DFT results

| Formula | Space group | Method | Energy per atom referenced to the Pca21 structure [meV atom⁻¹] |
|---|---|---|---|
| monoclinic HfO2 | P21/c | GGA-PBE | -28.09 |